DFT results

PBEsol on r2SCAN+rVV10 geometries gives rutile-type TiO2 with 2 substitutional Al on the Ti sublattice and 1 vacancy on the O sublattice per 16-formula-unit cell (lowest-energy configuration found, (101) film under +1% biaxial strain, space group P1, ideal rutile axes) (remark: not checked against measurements; the rutile cell can't hold a distortion that may lower it; for one orientation of the dopants) a mean Z*_aa(Al) of 3.91 e, a mean Al BEC along b of 3.92 e, an average Born effective charge of Al along the c axis of 3.48 e, a mean Z*_aa(Ti) of 5.39 e, a mean Ti BEC along b of 5.43 e and an average Born effective charge of Ti along the c axis of 7.08 e. PBEsol on r2SCAN+rVV10 geometries predicts that rutile TiO2 with 1 Al for Ti and 1 F for O in 8 formula units (lowest arrangement found, stress-free, space group Cm, the ideal rutile cell's axes a ≤ b) (remark: not checked against measurements) has a mean Z*_aa(Al) of 3.59 e, a mean Al BEC along b of 3.59 e, an average Born effective charge of Al along the c axis of 3.85 e, a mean Z*_aa(Ti) of 5.77 e, a mean Ti BEC along b of 5.77 e and an average Born effective charge of Ti along the c axis of 6.90 e. PBEsol on r2SCAN+rVV10 geometries gives a rutile cell of 8 TiO2 formula units with substitution of 1 Al for Ti and 1 F for O (lowest-energy config. found, (110) film strained to match IrO2, s.g. Cm, ideal rutile axes a ≤ b) (remark: not checked against measurements) a mean Z*_aa(Al) of 3.67 e, a mean Al BEC along b of 3.67 e, an average Born effective charge of Al along the c axis of 3.77 e, a mean Z*_aa(Ti) of 5.91 e, a mean Ti BEC along b of 5.91 e and an average Born effective charge of Ti along the c axis of 6.09 e.